{"compound": "an N dangling bond (backed by three Ga) near the interface of Al2O3 on GaN(0001)", "system": "1.2 Å into the GaN from interface 2, the N face, (000-1), of GaN against Al2O3", "method": "r2SCAN meta-GGA", "remark": "one site in one model; shallow levels aren't counted", "stable charge with the Fermi level at the VBM of GaN [e]": 0.00, "stable charge with the Fermi level at the CBM of GaN [e]": -1}